Calculated properties

## Pb3S2Te (C2/c, #15), Ag_{Pb} center (site 1 of 2), 1 in 18
HSE06 results
remark: doubtful
substitution energy E_sub: 1.34 eV

## ZnIn4Ga5 (P1, #1), Cd_{Ga} center (site 1 of 5), 1 in 15
r2SCAN results
substitution energy E_sub: 0.19 eV